## Ru6Ta7B8 in P6/m, no. 175, B hopping between interstitial positions, path: the easiest that leads in all three directions
r2SCAN on a learned potential's paths results
activation energy for migration in all three dimensions: 2.10 eV